Computed values

crystal & case & theory & remark & result \\
\hline
SiMe3(NMe2) adsorbed on InP(100)-(2×2), ending in P dimers with one H each & coverage 0.72 per nm², intact & rev-vdW-DF2//r2SCAN+rVV10 & not checked against measurements & adsorption energy (negative if bound) -0.63 eV \\
SiH3(NMe2) adsorbed on α-cristobalite SiO2(101) with 4.9 OCH3 per nm² & molecular adsorbate, areal density 0.61 nm⁻² & rev-vdW-DF2//r2SCAN+rVV10 & not checked against measurements; at best metastable, as a reacted form is lower in r2SCAN+rVV10 & adsorption energy (negative if bound) -0.35 eV \\
HCOOH adsorbed on Ir(111) precovered with 2.5 Me-amd per nm² & 1.61 nm² cell, Me-amd: N,N'-dimethylacetamidinate & rev-vdW-DF2 & this method missed its lab check on clean surfaces & adsorption energy (negative if bound) -0.85 eV \\
cyclo[C(CH2)CHCHCHCH] adsorbed on Si-terminated ZrSi2(021) (axes c < a < b) & - & optB88-vdW//rev-vdW-DF2 & the same calculation in rev-vdW-DF2 missed its lab check & adsorption energy (negative if bound) -2.25 eV; formation energy (against CH4(g) and H2(g)) 5.52 eV \\
NH2 adsorbed on fluorinated rutile GeO2(110), with 5.6 terminal F and 5.6 bridging F per nm² & coverage 0.93 per nm², intact & r2SCAN+rVV10 & not checked against measurements; depends on the slab's thickness & adsorption energy (negative if bound) -0.30 eV \\
Ru(EtCp)2 adsorbed on Al-terminated RuAl(100) precovered with 13.6 H per nm² & 1.61 nm² cell & RPBE//rev-vdW-DF2 & the same calculation in rev-vdW-DF2 missed its lab check on clean surfaces & adsorption energy (negative if bound) 0.02 eV \\
RhCl(PF3)2 adsorbed on Rh(211) with an Si precoverage of 4.5 nm⁻² & slab area 1.78 × 10⁻¹⁴ cm² per cell & optB88-vdW//rev-vdW-DF2 & the same calculation in rev-vdW-DF2 missed its lab check on clean surfaces; a bond is so stretched that an adsorbate may be little more than its pieces; it may split as it lands & adsorption energy (negative if bound) -4.19 eV \\
C6H8 (1,3-cyclohexadiene) adsorbed on Ru(0001) precovered by 2.9 PF3 per nm² & 1.02 nm² cell, chd: 1,3-cyclohexadiene & RPBE//rev-vdW-DF2 & the same calculation in rev-vdW-DF2 missed its lab check on clean surfaces & adsorption energy (negative if bound) -0.20 eV; change in adsorption energy from the clean surface (positive if weaker) 0.52 eV \\
BMe3 adsorbed on Si(111), with one H on each top Si atom & coverage 0.87 per nm², intact & RPBE-D3//r2SCAN+rVV10 & not checked against measurements & adsorption energy (negative if bound) -0.27 eV \\
adsorbed ScBr3 on Al3Sc(111) (mixed Al/Sc termination, CH3CH(CH2)CH3 precoverage 3.4 nm⁻²) & slab area 1.16 × 10⁻¹⁴ cm² per cell & RPBE//rev-vdW-DF2 & the same calculation in rev-vdW-DF2 missed its lab check on clean surfaces; the layer rearranges into a higher form than its reference, and a lower one may exist & adsorption energy (negative if bound) 1.00 eV; change in adsorption energy from the clean surface (positive if weaker) 2.97 eV \\
HNMe2 adsorbed on bare amorphous HfO2 & molecular adsorbate, areal density 0.84 nm⁻² & ωB97M-V//r2SCAN+rVV10 & not checked against measurements; one small patch, and a learned potential made the glass & adsorption energy (negative if bound) -2.07 eV \\
PH3 on the fluorinated (0001) surface of wurtzite ZnO, bridging F density 5.6 nm⁻² & molecular adsorbate, areal density 0.92 nm⁻² & r2SCAN+rVV10 & not checked against measurements; the slab has an unscreened polarization field; a bond of the surface opens & adsorption energy (negative if bound) -0.91 eV \\
MoO2Br2 adsorbed on Mo(321) with an Br precoverage of 6.3 nm⁻² & slab area 1.11 × 10⁻¹⁴ cm² per cell & optB88-vdW//rev-vdW-DF2 & the same calculation in rev-vdW-DF2 missed its lab check on clean surfaces; the layer rearranges into a higher form than its reference, and a lower one may exist & adsorption energy (negative if bound) -3.41 eV \\
AlI3 on Al-terminated Al3Ti(110) with a preadsorbed N(CH3)2 density of 3.6 × 10¹⁴ cm⁻² & slab area 1.4 × 10⁻¹⁴ cm² per cell & rev-vdW-DF2 & this method missed its lab check on clean surfaces; the layer rearranges into a higher form than its reference, and a lower one may exist & adsorption energy (negative if bound) -1.46 eV \\
HBr adsorbed on amorphous Si3N4 with 4.3 F and 4.3 NH per nm² & coverage 0.86 per nm², intact & r2SCAN+rVV10 & not checked against measurements; one small patch, and a learned potential made the glass; the surface is metastable, as it has a lower form; at best metastable, as a reacted form is lower in r2SCAN+rVV10 & adsorption energy (negative if bound) -0.40 eV \\
SiH2Cl2 adsorbed on GaN(0001), Cl-terminated at θ = 3/4 with respect to top Ga & molecular adsorbate, areal density 0.95 nm⁻² & rev-vdW-DF2//r2SCAN+rVV10 & not checked against measurements; the slab has an unscreened polarization field & adsorption energy (negative if bound) -0.27 eV \\
C2H6 adsorbed on the clean GaAs(110) surface & molecular adsorbate, areal density 0.74 nm⁻² & HSE06-D3//r2SCAN+rVV10 & the same calculation in r2SCAN+rVV10 missed its lab check & adsorption energy (negative if bound) -0.34 eV \\
Co(CO)3(NO) adsorbed on the Si-terminated CoSi2(111) surface pre-covered by 5.4 Co nm⁻² & slab area 1.12 × 10⁻¹⁴ cm² per cell & optB88-vdW//rev-vdW-DF2 & the same calculation in rev-vdW-DF2 missed its lab check on clean surfaces; an adsorbed state may be short-lived; it may split as it lands & adsorption energy (negative if bound) -2.81 eV \\
CH3CH2CH2N(CH3)CH3 on Al-terminated Ni2Al3(10-11) & - & optB88-vdW//rev-vdW-DF2 & the same calculation in rev-vdW-DF2 missed its lab check & adsorption energy (negative if bound) -1.21 eV; formation energy (against CH4(g), NH3(g) and H2(g)) 2.61 eV \\
Si2H6 adsorbed on Co/Si-terminated CoSi(100) precovered with 0.6 iPr-dad per nm² & 1.56 nm² cell, iPr-dad: 1,4-diisopropyl-1,4-diazabutadiene & rev-vdW-DF2 & this method missed its lab check on clean surfaces; it may split as it lands & adsorption energy (negative if bound) -2.44 eV \\
RhCl3 adsorbed on silicon-terminated RhSi(011) with the MnP structure (lattice axes b < a < c) and a precoverage of 20.2 Rh per nm² & slab area 1.58 × 10⁻¹⁴ cm² per cell & rev-vdW-DF2 & this method missed its lab check on clean surfaces; an adsorbed state may be short-lived; it may split as it lands & adsorption energy (negative if bound) -6.23 eV \\
Al(C2H5)2(CH3O) adsorbed on the ZrAl3(110) surface, D0₂₃ structure, Al-terminated & - & RPBE//rev-vdW-DF2 & the same calculation in rev-vdW-DF2 missed its lab check; some starts fell apart, so it may be short-lived & adsorption energy (negative if bound) -0.85 eV; formation energy (against Al(s), CH4(g), H2O(g) and H2(g)) 3.02 eV \\
SiH3Cl adsorbed on Sc/Si-terminated ScSi(010) (axes c < a < b) & - & RPBE//rev-vdW-DF2 & the same calculation in rev-vdW-DF2 missed its lab check; some starts fell apart, so it may be short-lived & adsorption energy (negative if bound) -0.63 eV; formation energy (against SiH4(g), HCl(g) and H2(g)) -1.32 eV \\
clean monoclinic ZrO2(-111) substrate after TiI4 adsorption & molecular adsorbate, areal density 0.75 nm⁻² & ωB97M-V//r2SCAN+rVV10 & not checked against measurements; at best metastable, as a reacted form is lower in r2SCAN+rVV10 & adsorption energy (negative if bound) -3.67 eV \\